Calculated properties

With PBEsol on r2SCAN+rVV10 geometries, we obtain for a free-standing (010) film of 6 cation layers cut from monoclinic (P21/c) ZrO2 (with 2 H2O taken up on each face per 27 Å² cell) (remark: not checked against measurements; sensitive to the arrangement of H) an absolute difference in E_vac between the top and bottom surfaces of 0.54 eV.
Calculations on a vacuum-separated Hf₀.₅Zr₀.₅O₂ (-111) slab containing 5 cation layers and constructed from the monoclinic structure (space group P21/c) (Hf and Zr in alternate planes, with 5 H2O taken up on each face per 44 Å² cell) with PBEsol on r2SCAN+rVV10 geometries (remark: not checked against measurements; some molecules are loosely bound and turn easily; sensitive to the arrangement of H) yield an absolute difference in E_vac between the top and bottom surfaces of 0.10 eV.